DFT results

Crystal	Symmetry	Case	Functional	Result
ScSbO4	P21/c	temperature: 300	r²SCAN	c-axis lattice thermal conductivity at 300 K from the Boltzmann transport equation with r2SCAN 23.94 W m⁻¹ K⁻¹
Zr$_2$Co$_6$B	Fm$\bar{3}$m, no. 225	(100) facet	r²SCAN	surface energy σ 2.54 J m-2
AgCuHgZnI$_6$	C2, no. 5	-	r²SCAN+rVV10	net spin moment 0.00 Bohr magnetons per atom
Fe$_6$SiB$_2$	Immm, no. 71	-	r²SCAN, from the optical spectrum	free-carrier plasma energy 3.40 eV
AgBiO$_2$	Pca2$_1$, no. 29	-	HSE06	computed E$_g$^dir 2.03 eV
ordered Mg$_{0.5}$Zn$_{0.5}$Sb$_2$	F222, no. 22	(110) facet	r²SCAN+rVV10	surface energy σ 0.58 J m-2
CsRb3(SeH)2I2	R-3m	-	r²SCAN+rVV10	heat of formation -1.18 eV/atom
NbBeSi	Immm	-	r²SCAN	average volume per atom 12.9 Å³/atom